First-principles data

According to DD-RSH-CAM, the Se_O defect in zircon-type hafnium(IV) silicate (remark: a further charge may be stable) has a highest stable defect charge state of 6 e and a lower limit of the stable charge states of -2 e.
At the DD-RSH-CAM level, the Co_Hf defect in ordered Hf₀.₅Zr₀.₅O₂ [P-1, #2] (chemically ordered alloy) (remark: a further charge may be stable; this method missed its lab check) shows a highest stable defect charge state of 2 e and a lower limit of the stable charge states of -2 e.
According to HSE06, the Agᵢ defect in Bi₃SbTe₆ [R-3m, #166] (chemically ordered alloy) (remark: a lower state may be missing; this method missed its lab check) has a highest stable defect charge state of 1 e and a lower limit of the stable charge states of 0.00 e.
At the HSE06 level, Co on Al's site in Al8SbAs7 [F-43m] (an ordered alloy, on the 16e site with 3 As + 1 Sb neighbours at a mean 2.49 Å) (remark: a further charge may be stable; this method missed its lab check) shows a highest stable defect charge state of 0.00 e and a lower limit of the stable charge states of -1 e.